Computed values

rutile TiO2 with 2 Ti replaced by Al and 1 oxygen vacancy in a supercell of 16 formula units, Cm (No. 8), one SQS, σij = 0, ideal rutile frame with a ≤ b
functional: r²SCAN+rVV10
remark: not checked against measurements; the cell is polar, so this may be a frozen ferroelectric's response; undoped rutile TiO2 comes out much too soft; includes local shifts around the defects
ionic polarisation using formal charges: 2.2 μC/cm²